Computed values

* Fe7Co2Al3 [No. 12]: LDA (remark: doubtful: it includes the strain energy of another functional's geometry) energy relative to the Immm order with 67% unlike pairs -80.50 meV/atom